Calculated properties

crystal & space group & case & method & remark & result \\
\hline
CdHg2Zn2S5 & R3m & - & PET-OMAD-S (machine-learned potential) & - & lowest optical phonon at the zone centre (negative if imaginary) 20.39 cm⁻¹ \\
ordered Na0.25Li0.5K0.25I & I-42m & - & r2SCAN & without LO-TO splitting & top optical phonon 262 cm⁻¹ \\
RbBiTe2 & R-3m & - & rSCAN & - & energy of formation -0.71 eV per atom \\
SiC & Imm2 & - & LDA & doubtful & density of states within about 0.2 eV of the Fermi level 0.046 states/eV per atom \\
CsTlSe & P4/nmm & - & sX-LDA & - & calculated band gap 1.15 eV \\
EuRhSi & P4/nmm & - & r2SCAN+SOC & - & net moment 2.42 μB per atom \\
ZrIr2Zn & P4/mmm & - & vdW-DF3-opt1 & - & energy of formation -0.67 eV per atom \\
CaY2P & R-3m & - & MACE-MPA-0 (machine-learned potential) & - & energy of formation -0.75 eV per atom \\
ordered Cd0.25Zn0.25Hg0.5S0.25Te0.75 & Amm2 & -2.4% biaxial strain in the (001) plane & vdW-DF2 & - & energy relative to the unstrained cell 4.612 meV/atom; mean in-plane stress, positive in tension -0.868 GPa \\
Ti3WAl2 & P-3m1 & - & PET-MAD-S 1.6 (machine-learned potential) & - & lowest optical phonon at the zone centre (negative if imaginary) 96.46 cm⁻¹ \\
WPd3Cu2 & P4/mmm & - & PBEsol+DMFT & - & largest lasting moment of a d shell in the paramagnet 0.000 μB; largest instantaneous moment of a d shell 0.751 μB; mass enhancement of the quasiparticles 1.011 \\
Heusler Fe2GaV & - & -2.25% biaxial strain in the (001) plane & HSE06 & - & calculated band gap 0.95 eV \\